| Crystal | Space group | System | Functional | Remark | Computed smallest direct gap [eV] |
|---|---|---|---|---|---|
| HfPtSe4 | P2/m | +2% biaxial strain in the (100) plane, other dimensions held | PBE+D3(BJ) | doubtful: the gap is so narrow that the bands may be crossed or inverted | 0.543 |